DFT results

formula & space group & theory & remark & enthalpy of formation [eV atom⁻¹] \\
\hline
InAlPAs & Pmm2 & PW91 & doubtful: it includes the strain energy of another functional's geometry & -0.41 \\
Co3PtSi4 & R3 & PET-OMat-S (machine-learned potential) & - & -0.52 \\